{"compound": "AcRb2Te4Y", "space_group": "P2/m, monoclinic", "method": "PBEsol", "static dielectric constant ε0": 13.1}